At the SevenNet-l3i5 (machine-learned potential) level, HfVTi2O8 (Cmmm) shows a wavenumber of the lowest-lying optical phonon at the Brillouin zone centre (negative if imaginary) of -86.78 cm-1. At the PET-OMAD-S (machine-learned potential) level, cubic cesium antimonide ((110) plane strained biaxially by +2.4%, remaining dimensions unchanged) shows a wavenumber of the lowest-lying optical phonon at the Brillouin zone centre (negative if imaginary) of 36.66 cm-1. According to PBE+D3(BJ), antimony sulfobromide (Pnma) (under biaxial strain of +1.5% in the (001) plane) has a wavenumber of the lowest-lying optical phonon at the Brillouin zone centre (negative if imaginary) of 25.99 cm-1, an ε_∞ (isotropic average) of 8.617 and a long-wavelength refractive index n_∞ averaged over polarisation directions of 2.936. At the DFT (PBE) level, PbSiGe2 (P-4m2) shows a wavenumber of the lowest-lying optical phonon at the Brillouin zone centre (negative if imaginary) of 53.60 cm-1.